DFT results

At the RPBE at r2SCAN's lattice level, the C_Si-N_i complex in diamond cubic Si (charge +1, Cs symmetry, local vibrational mode: the highest of 5, mainly a stretch of Si-N) shows a harmonic vibrational frequency (64-site supercell, single k-point) of 856 cm-1.

According to DFT (PBEsol), the band of the rock of CH3 bonded to Si (mixed with the bend of NH bonded to two Si; the 3rd highest in wavenumber of 3 such; 2 modes per cell) at the reacting site after the step N-H* + SiMe3Cl → N-SiMe3* + HCl on β-Si3N4(0001) with NH2 and NH coverages of 6.0 and 6.0 nm⁻² (cell area 1.5 nm²) (remark: such values missed their lab check in r2SCAN+rVV10; the product may have lower forms; less sure, as it couples to atoms that were held) has a harmonic vibrational frequency (intensity-weighted average) of 656 cm-1.

According to rev-vdW-DF2, the band of the bend of OH bonded to Hf (one mode per cell) at the reacting site before the step O-H* + SiMe3(NMe2) → O-SiMe3* + HNMe2 on hydroxyl-terminated monoclinic HfO2(-111) with 2.3 terminal and 2.3 bridged OH per nm² (cell area 1.3 nm²) (remark: such values missed their lab check in r2SCAN+rVV10) has a harmonic vibrational wavenumber ν̃ of 679 cm-1.

According to r2SCAN+rVV10, the band of the O-H stretch of hydrogen-bonded OH bonded to Si (the higher in wavenumber of 2 such; one mode per cell) at the reacting site before the step O-SiHCl2* + H2O → O-SiHCl(OH)* + HCl (earlier: SiHCl3 binds at O-H and loses Cl as HCl) on amorphous SiO2 with 4.1 OH per nm² (1.5 nm² cell) (remark: such values missed their lab check in r2SCAN+rVV10; one small patch, and a learned potential made the glass) has a harmonic vibrational wavenumber ν̃ of 3554 cm-1 and a harmonic frequency ω of the deuterated analog (D for H) of 2588 cm-1.